Crystal & Space group & Method & Remark & Energy of mixing from CaIn2O4 and CaIn2S4 in the Fd-3m structure [meV/atom] \\
\hline
rhombohedral In4Ca2S7O & R3m, rhombohedral & r2SCAN+D3(BJ)-ATM & doubtful: it includes the strain energy of another functional's geometry & 45.38 \\
Ca2In4S5O3 & Cm & r2SCAN+D3(BJ)-ATM & doubtful: it includes the strain energy of another functional's geometry & 55.95 \\